First-principles data

FER-type zeolite SiO2 (space group Immm, no. 71) | DFT-r2SCAN | formation energy per atom: -3.00 eV/atom; vs lab value: SiO2 (low-quartz, P3121): formation enthalpy -910.6 kJ/mol, or -3.1461 eV/atom (298 K)
Li3Lu3Te2O12 (space group Ia-3d) | DFT-HSE06 | formation energy per atom: -2.38 eV/atom
cubic NaRuO2 (space group Fd-3m, no. 227) | SCAN | formation energy per atom: -1.35 eV/atom
Ba4SrO5 (space group I4/m) | DFT-HSE06 | formation energy per atom: -2.58 eV/atom
orthorhombic HfTaPS (space group Imm2, no. 44) | DFT-r2SCAN | formation energy per atom: -1.30 eV/atom
tetragonal KMgSbTe (space group P4/nmm, no. 129) | DFT-r2SCAN | formation energy per atom: -0.61 eV/atom
trigonal Sc3CN (space group P3m1, no. 156) | DFT-r2SCAN | formation energy per atom: -1.19 eV/atom
chalcopyrite InGaP2 (space group I-42d) | DFT-HSE06 | formation energy per atom: -0.42 eV/atom
orthorhombic Mn2InO5 (space group Pbam, no. 55) | r2SCAN+U | formation energy per atom: -1.94 eV/atom
orthorhombic MgAl4SiP6 (space group C222, no. 21) | DFT-r2SCAN | formation energy per atom: -0.65 eV/atom
orthorhombic KNa2PO4 (space group Pmn21, no. 31) | DFT-r2SCAN | formation energy per atom: -2.37 eV/atom
Au3NbTe4 (space group P-3m1) | r2SCAN+rVV10 | formation energy per atom: 0.04 eV/atom
ZnGaSbTe (space group R3m) | r2SCAN+rVV10 | formation energy per atom: -0.34 eV/atom
monoclinic BaY2Si3O10 (space group P21/m, no. 11) | DFT-HSE06 | formation energy per atom: -3.31 eV/atom
cubic Li2LuYFe2H12 (space group F-43m, no. 216) | DFT-r2SCAN | formation energy per atom: -0.53 eV/atom
hexagonal ScTc2 (space group P63/mmc, no. 194) | DFT-r2SCAN | formation energy per atom: -0.31 eV/atom
rhombohedral BaSnTe2 (space group R-3m, no. 166) | DFT-r2SCAN | formation energy per atom: -1.12 eV/atom
monoclinic Bi3Ni2TaO9 (space group P21/c, no. 14) | r2SCAN+U | formation energy per atom: -1.76 eV/atom
monoclinic InAlF4 (space group Cc, no. 9) | DFT-r2SCAN | formation energy per atom: -3.20 eV/atom
Ni3Pd4 (space group C2/m) | DFT-r2SCAN | formation energy per atom: 0.03 eV/atom
ZrSnO4 (space group P-421m) | DFT-HSE06 | formation energy per atom: -2.58 eV/atom
La4B6O15 (space group C2/c) | DFT-r2SCAN | formation energy per atom: -3.18 eV/atom
CuNb2HS4 (space group Pmma) | DFT-r2SCAN | formation energy per atom: -0.95 eV/atom
Zr2S (space group P63/mmc) | DFT-r2SCAN | formation energy per atom: -1.23 eV/atom